Calculated properties

We ran DFT-PBEsol on KTaO3 [Pnma] and found that its mean electron effective mass is 0.90 m_e. Experimentally, KTaO3 (perovskite, Pm-3m) has an electron mass of 0.69 m_e.
When LaScB2S6 [R-3] is calculated with DFT-PBEsol, the mean electron effective mass is 0.97 m_e.
We ran DFT-PBE on Zn2SnGeO6 [R3] and found that its mean electron effective mass is 0.18 m_e.
When RbLaF4 [R-3m] is calculated with DFT (LDA) (remark: doubtful), the mean electron effective mass is 9.29 m_e.
When GeSi3O8 [Cmmm] is calculated with DFT-PBE, the mean electron effective mass is 0.42 m_e.
We ran WC on phosgenite-type Pb2CO3Br2 (at 7.5 GPa) and found that its mean electron effective mass is 0.52 m_e.
When ordered Sr0.5Ca0.5SnO3 [P4/mmm] is calculated with DFT (r2SCAN), the mean electron effective mass is 0.24 m_e.
We ran DFT-PBEsol on PbCd3S2Se2 [Cm] (-1% biaxial strain in the (100) plane) and found that its mean electron effective mass is 0.33 m_e.
We ran DFT-PBE on BaCdOSe [Pm] and found that its mean electron effective mass is 0.25 m_e.
When In2AlPAs2 [Cm] is calculated with MS2, the mean electron effective mass is 0.07 m_e.
When TlBiI4 (thallium bismuth iodide) [Cmmm] is calculated with DFT-PBEsol, the mean electron effective mass is 0.29 m_e.
When ordered Hf0.75Ti0.25O2 [Pm-3m] is calculated with DFT (r2SCAN), the mean electron effective mass is 1.76 m_e.
We ran DFT-PBEsol on LiNbO3 [C2/m] (+0.5% biaxial strain in the (001) plane) (remark: doubtful) and found that its mean electron effective mass is 4.39 m_e.
We ran GFN1-xTB (tight binding) on SnSi5C6 [Cm] and found that its mean electron effective mass is 0.71 m_e.
When cubic PbTiO3 (at 4 GPa) is calculated with DFT (r2SCAN), the mean electron effective mass is 0.70 m_e.
We ran DFT-PBE on Pb5STe4 [I4/mmm] (+2.25% shear strain between [001] and [100]) (remark: doubtful) and found that its mean electron effective mass is 0.17 m_e.
We ran PBE+D3 on ordered ZnSn0.5Ge0.5N2 [Pc] (-1% biaxial strain in the (010) plane) and found that its mean electron effective mass is 0.11 m_e.
When SrPbZr2O6 (strontium lead zirconium oxide) [I-42m] (-3% biaxial strain in the (001) plane) is calculated with DFT-PBE (remark: doubtful), the mean electron effective mass is 0.51 m_e.
We ran optB88-vdW on ordered WS0.25Se1.5Te0.25 [Cm] (-2.25% biaxial strain in the (100) plane) (remark: doubtful) and found that its mean electron effective mass is 0.46 m_e.
We ran DFT (r2SCAN) on ScGaO3 [Cm] and found that its mean electron effective mass is 0.47 m_e.
When LiAsI4 [C2/m] is calculated with r2SCAN+D3(BJ), the mean electron effective mass is 0.46 m_e.
When a sheet of SnPt2S2Te3Se (-1.2% uniaxial strain along a shortest lattice vector) is calculated with vdW-DF-cx, the mean electron effective mass is 0.86 m_e.
We ran BLYP on ordered BaSn0.5Ge0.5F6 [C2/m] and found that its mean electron effective mass is 0.80 m_e.
We ran DFT (r2SCAN) on Ba2ScNbO6 (barium scandium niobium oxide) [Pmm2] (+1.2% biaxial strain in the (010) plane) and found that its mean electron effective mass is 1.09 m_e.